Simulation summary

γ-TiCu, +3% [100]/[001] shear strain; PET-OMAD-S (machine-learned potential) (remark: without LO-TO splitting); top optical phonon: 306 cm-1
CoInSi in P21/m, +3% biaxial strain in the (010) plane; PBEsol (remark: without LO-TO splitting); top optical phonon: 408 cm-1
Rb2PdSe2 in Immm, on the lattice of Cs2PdSe2; r2SCAN (remark: without LO-TO splitting); top optical phonon: 218 cm-1
SrLiBi in P-6m2, #187; AM05 (remark: without LO-TO splitting); top optical phonon: 364 cm-1
BaAu2Sn2 in I4/mmm, on the lattice of BaAu2Ga2; HSE12s (remark: without LO-TO splitting); top optical phonon: 177 cm-1
NbPtSi₂ in P4/nmm, #129, with the lattice vectors of NbNiSi₂; PET-OMat-S (machine-learned potential) (remark: without LO-TO splitting); top optical phonon: 377 cm-1
CsCu₂Cl₂I in P2₁/m, #11; PBEsol (remark: without LO-TO splitting); top optical phonon: 241 cm-1
Ca₅VO₆ in C2/m, #12, [010] axis strained by +2%, remaining dimensions unchanged; MACE-MPA-0 (machine-learned potential) (remark: not the ground state; without LO-TO splitting); top optical phonon: 425 cm-1
HfFeIrIn in F-43m, #216, (110) in-plane biaxial strain of +2.4%; r2SCAN (remark: without LO-TO splitting); top optical phonon: 222 cm-1
KLaGe2O6 in Imm2; BEEF-vdW (remark: without LO-TO splitting); top optical phonon: 713 cm-1
GaAlNP in R3m, at 2 GPa; r2SCAN (remark: without LO-TO splitting); top optical phonon: 694 cm-1
hafnium germanate in Pmn2₁, #31; PBEsol (remark: without LO-TO splitting); top optical phonon: 810 cm-1